DFT results

Formula & Functional & Remark & Result \\
\hline
orthorhombic BaPd(111)/hexagonal NiSb(10$\bar{1}$0) stack, coincidence cell 2 & r2SCAN+rVV10 & - & ideal work of separation 1.76 J m-2; shortest nearest-neighbor distance across the interface 2.54 angstrom; Φ(film) − Φ(substrate) -2.00 eV \\
trigonal MgO$_{2}$H$_{2}$(0001)/hexagonal CdS(0001)A stack & r2SCAN+rVV10 & - & ideal work of separation 0.401 J m-2; shortest nearest-neighbor distance across the interface 2.32 angstrom; dipole potential step across the interface -1.33 eV \\
cubic KZnF$_{3}$(100)/cubic SiGe(110) stack, coincidence cell 2 & r2SCAN+rVV10 & - & ideal work of separation 1.00 J m-2; shortest nearest-neighbor distance across the interface 1.64 angstrom; dipole potential step across the interface -0.224 eV \\
P-3m1 Ag2F(10-10) on C2/m Ga2O3(100) & r2SCAN+rVV10 & this method failed a lab check: work of separation & ideal work of separation 1.39 J m-2 \\
bilayer LiAuI4 & r2SCAN+rVV10 & - & W$_{sep}$ 0.256 J m-2; interlayer sliding stiffness 17.0 GPa/nm; vdW gap between facing atomic planes 2.86 angstrom \\
film of Rh(001) on ThO$_{2}$(110) (fluorite structure) & r2SCAN+rVV10 & this method failed a lab check: a work of adhesion's change between two substrates & ideal work of separation 1.78 J m-2; work of adhesion (lesser of the work of separation and twice the metal surface energy) 1.78 J m-2; Young's contact angle 115 ° \\
P4/nmm LaOBr(001) on I4/mmm Ba2SnO4(001) & r2SCAN+rVV10 & - & ideal work of separation 0.307 J m-2; shortest nearest-neighbor distance across the interface 3.40 angstrom; dipole potential step across the interface 0.0776 eV \\
zinc-blende ZnTe(110)/half-Heusler TaRuSb(110) stack & r2SCAN+rVV10 & - & ideal work of separation 1.86 J m-2; shortest nearest-neighbor distance across the interface 2.63 angstrom; dipole potential step across the interface -0.263 eV \\